First-principles data

| Formula | Symmetry | Functional | Refractive index for 589 nm light polarised at an angle of 21° to the a-axis | Refractive index n along [010] at λ = 589 nm | Refractive index at 589 nm at 24° to the c axis |
|---|---|---|---|---|---|
| RbLiInBr3 | P2_1/m, no. 11 | r²SCAN+rVV10 shifted to the HSE06 gap | 1.85 | 1.89 | 1.90 |